The Ni$_{i}$ defect in 4H-silicon carbide (P6$_{3}$mc, #186) (4H polytype, charge +2, spin 1, about C3v symmetry, nucleus: C with 4 Si at 1.91 to 1.95 Å and 1 Ni at 2.26 Å, 2.26 Å from the atom with the most spin, mean of 3 alike) was studied in HSE06, where its smallest-magnitude principal value of the ¹³C hyperfine tensor equals 16.6 MHz, its intermediate-magnitude principal value of the ¹³C hyperfine tensor equals 16.8 MHz, its largest-magnitude principal value of the ¹³C hyperfine tensor equals 32.8 MHz and its part of the ¹³C hyperfine constant a$_{iso}$ due to core-electron spin polarization equals -4.56 MHz.